| formula | symmetry | theory | bulk modulus B [GPa] |
|---|---|---|---|
| AcS | Fm-3m | r²SCAN | 79 |
| Zr$_{4}$BN$_{3}$ | R-3m | r²SCAN | 231 |